Simulation summary

* rhombohedral Al2O3(0001) covered by tetragonal SnO2(100): r2SCAN+rVV10 work of separation 0.834 J/m², shortest distance across 1.88 Å, interface dipole 0.128 eV
* W(110) coating on fluorite-type ThO2(111): r2SCAN+rVV10 (remark: this method failed a lab check: a work of adhesion's change between two substrates) work of separation 1.56 J/m², work of adhesion (at most twice the metal's surface energy) 1.56 J/m², contact angle 127 degrees